DFT results

According to r²SCAN + SOC, MgMnTe₂ (magnesium manganese telluride) [R3m] has a magnetocrystalline anisotropy energy per unit volume of 0.013 MJ/m³ and a MAE of 0.011 meV per magnetic atom.
At the r2SCAN meta-GGA level, NaBi3O2(AsO4)2 [P1] shows a closest As–O contact distance of 1.67 Å, a closest Bi–O contact distance of 2.13 Å and a closest Na–O contact distance of 2.37 Å.